We ran EV93 on tetragonal Cd2OTe [I-42d] (-0.75% biaxial strain in the (100) plane) and found that its calculated bandgap energy is 0.2 eV. We ran HSE06+D3 on rhombohedral Sb4SSe3Te2 [R3m] and found that its calculated bandgap energy is 0.7 eV. We ran HSE06 on tetragonal CuSiP2 [I-42d] (-3.6% uniaxial strain along [100]) and found that its calculated bandgap energy is 0.0 eV. When MgLi3 [Pm-3m] is calculated with PBEsol, the calculated bandgap energy is 0.0 eV. We ran HSE06 on Cu2MnSiS3Se [Cm] and found that its calculated bandgap energy is 2.5 eV. We ran PBEsol on tetragonal Ti2CoAg [I4/mmm] and found that its calculated bandgap energy is 0.0 eV. We ran r2SCAN on RbBrF2 [R-3m] and found that its calculated bandgap energy is 3.4 eV. When TiMoCo3Pt3 [P-4m2] is calculated with vdW-DF2, the calculated bandgap energy is 0.0 eV. We ran r2SCAN on tetragonal Hf2TaTiCr8 [P-4m2] and found that its calculated bandgap energy is 0.0 eV. When ScAlO3 [P63/mmc] is calculated with HSE06, the calculated bandgap energy is 4.5 eV. When monoclinic lanthanum oxyorthosilicate [C2/c] (+3% biaxial strain in the (001) plane) is calculated with HSE12s, the calculated bandgap energy is 5.8 eV. Measurements on La2SiO5 (P21/c) find an optical gap of 4.94 eV (undoped, indirect Tauc plot, diffuse reflectance). When kravtsovite (PdAg2S) is calculated with PBEsol, the calculated bandgap energy is 0.0 eV.